First-principles data

- 2H-AlN, Sr-on-Al substitution (Sr(Al)), charge -1, atom: Al with 4 N at 1.82 to 1.92 Å, 3.2 Å from the defect: DFT (r2SCAN) Al Bader charge q (ground state) 2.39 e, Al Bader charge variation ΔQ with respect to the perfect lattice -0.01 e
- amorphous Al2O3 with 7.2 OH groups/nm², surface Al atom (bonded to 5 O, and to N of the adsorbate; 1.8 Å below the adsorbate-free surface's top heavy atom) beside intact adsorbed Mo(NMe2)4, coverage 0.90 per nm²: r²SCAN on r²SCAN+rVV10 geometries (remark: one small patch, and a learned potential made the glass; the surface is metastable, as it has a lower form; at best metastable, as a reacted form is lower) ground-state q_Bader(Al) 2.50 e, Bader charge on Al in the core-hole state, including the charge of the hole 2.90 e
- hydroxylated MgO(111) (13.1 bridging OH/nm²), Al atom (bonded to 3 C, and to O of the surface) of intact adsorbed AlMe3, coverage 1.09 per nm²: r²SCAN on r²SCAN+rVV10 geometries ground-state q_Bader(Al) 2.33 e, Bader charge on Al in the core-hole state, including the charge of the hole 2.44 e, Bader electrons gained by the adsorbate upon core-hole creation (overestimates the charge transfer) 0.16
- Al2O3 (amorphous) between the (111) faces of two platinum electrodes, Al atom (bonded to 6 O at 1.79 to 2.27 Å; 3.9 Å into the amorphous Al2O3 from the electrode's outer plane) in a stack: DFT (r2SCAN) (remark: one small model of the interface) q_Bader(Al) in the ground state 2.60 e, number of screening electrons drawn onto the core-hole atom in states within roughly 1 eV of the Fermi energy 0.00
- clean RuAl(110) surface, surface Al atom (bonded to 6 Ru and 4 Al, and to Cl and P of the adsorbate; level with the adsorbate-free surface's top heavy atom; one of 2 alike) beside reacted PCl3 (split into P (on Al and Ru) and 3 × Cl (on Al and Ru)), coverage 1.00 per nm²: r²SCAN on r²SCAN+rVV10 geometries (remark: other products may be lower) ground-state q_Bader(Al) 2.05 e, Bader charge on Al in the core-hole state, including the charge of the hole 0.78 e
- clean NiAl(110) surface, surface Al atom (bonded to 6 Ni and 2 Al, and to F of the adsorbate; 0.1 Å above the adsorbate-free surface's top heavy atom) beside reacted hexafluorobutadiene (split into 2 × F (on Al) and C4F4 (on Al and Ni)), coverage 1.08 per nm²: r²SCAN on r²SCAN+rVV10 geometries (remark: other products may be lower) ground-state q_Bader(Al) 1.78 e, Bader charge on Al in the core-hole state, including the charge of the hole 0.41 e
- 0.25 ML O(fcc)/Ir(111)-(2×2), Al atom (in AlCl2; bonded to 2 Cl, and to O and Ir of the surface) of reacted AlMeCl2 (split into AlCl2 (on Ir and O) and CH3 (on O)), coverage 0.98 per nm²: r²SCAN on r²SCAN+rVV10 geometries (remark: other products may be lower) ground-state q_Bader(Al) 2.33 e, Bader charge on Al in the core-hole state, including the charge of the hole 2.07 e, Bader electrons gained by the adsorbate upon core-hole creation (overestimates the charge transfer) 1.07
- Ti2CN (space group I4_1/amd), Al diffusing interstitially, an ordered alloy: DFT (r2SCAN) Bader charge on Al in the most stable configuration 2.37 e, m_Al, lowest-energy state 0.0 μ_B, relaxation volume in the lowest-energy state 19.5 Å3, d_min(Al-N) in the lowest-energy configuration 1.82 Å, d_min(Al-C) in the lowest-energy configuration 1.89 Å, d_min(Al-Ti) in the lowest-energy configuration 2.24 Å
- InGaZnO4 (space group P2/m), Al–vacancy complex (Al(Ga)–V(In)), Ga and Zn ordered in rows, charge -3, on the In site with 6 O at 2.15 to 2.21 Å, atom: Al with 5 O at 1.78 to 2.13 Å, part of the defect: DFT (r2SCAN) Al Bader charge q (ground state) 2.50 e
- monoclinic HfO2(010) between TiN(001) electrodes with 7.5 more O per nm², added Al atom (bonded to 5 O at 1.82 to 1.87 Å; 3.4 Å into the monoclinic HfO2(010) from the electrode's outer plane) at Al on Hf's site (3.4 Å into the monoclinic HfO2(010) from the electrode's outer plane) in a stack: DFT (r2SCAN) (remark: one small model of the interface) q_Bader(Al) in the ground state 2.59 e, number of screening electrons drawn onto the core-hole atom in states within roughly 1 eV of the Fermi energy 0.00
- aluminum in place of an titanium atom in amorphous Ti42C17N41, mean over sites: DFT (r2SCAN) (remark: a learned potential made the glass) net Bader charge of Al 2.49 e, V_Bader(Al) 3.8 Å3, magnetic moment on Al 0.0 μ_B, separation of the aluminum atom from its closest neighbor 1.86 Å
- Al atom inserted into amorphous SiOCN containing 11% H, charge +1, mean over cells: DFT (r2SCAN) (remark: the glass is a bond-switching model) q_Bader(Al) at the starting point of migration 2.38 e, total magnetization at the starting point of the migration path 0 μ_B, distance from Al to its nearest atom at the start of migration 1.66 Å, lattice strain energy of the amorphous network before the migration jump 5.34 eV